Calculated properties

r2SCAN+rVV10 gives Sn2GeSi3C6 (P-62m) a CBM effective mass of 0.39 m0. LDA gives ZnCdGa4O8 (F-43m) a CBM effective mass of 0.23 m0. PBE+D3(BJ) gives Bi6Sb2SeSTe10 (P1) (remark: doubtful: the gap is so narrow that the bands may be inverted) a CBM effective mass of 0.13 m0. r2SCAN+D3(BJ) gives Ga2SeS (Cm) (remark: doubtful) a CBM effective mass of 0.44 m0. rev-vdW-DF2 gives a two-dimensional (2D) nanosheet of BN (Fmm2) (5-layer) (remark: doubtful) a CBM effective mass of 0.53 m0. r2SCAN+D3(BJ) gives Sn3Se2S4 (P-1) a CBM effective mass of 0.40 m0. PBE+D3(BJ) predicts that 3R-WS2 (R3m) has a CBM effective mass of 0.53 m0. PBE gives Al3In3WO12 (R3) a CBM effective mass of 0.34 m0. r2SCAN predicts that MgPbO2 (P4mm) has a CBM effective mass of 0.41 m0. MS2 predicts that PbCdI4 (P2/m) has a CBM effective mass of 0.53 m0. WC predicts that CaBe2CS (P3m1) (remark: doubtful) has a CBM effective mass of 0.61 m0. r2SCAN gives Ge4SOSeTe (Pm) a CBM effective mass of 0.77 m0.